O dangling bond (backed by one Si) near the interface of amorphous SiO<sub>2</sub> on monolayer MoS<sub>2</sub>, 0.8 Å into the amorphous SiO2 from interface 2 / HISS (remark: one site in one model; a metastable level in HSE06; includes a wider rearrangement of the stack; the same calculation in HSE06 missed its lab check) / (+1/0) charge transition level above the VBM of monolayer MoS<sub>2</sub> 1.16 eV / (0/-1) charge transition level above the VBM of monolayer MoS<sub>2</sub> 0.70 eV
S substituting for O near the interface of amorphous HfO<sub>2</sub> on single-layer MoS<sub>2</sub>, 0.9 Å into the amorphous HfO2 from interface 2, at a site bonded to 3 Hf / r2SCAN+rVV10 (remark: one site in one model; a metastable level in HSE06; includes a wider rearrangement of the stack; not converged with the cell's size; an unsure charge correction; the same calculation in HSE06 missed its lab check) / (+6/+4) charge transition level above the VBM of monolayer MoS<sub>2</sub> 1.65 eV